Crystal & System & Functional & Remark & ⁷¹Ga quadrupolar coupling constant C_Q [MHz] & Electric field gradient asymmetry parameter \\
\hline
melt-quenched amorphous InGaZnO$_{4}$ (quench rate 3 K/ps) & Ga atom (bonded to 5 O; 3.48 Å from the defect) at an O vacancy (charge +2; the missing O was bonded to 1 In, 2 Ga and 1 Zn; nearest metals In at 2.2 Å, Zn at 2.4 Å, Ga at 2.5 Å, Ga at 2.8 Å and In at 3.1 Å) & r2SCAN & such values missed their lab check; a learned potential made the glass & -14.4 & 0.57 \\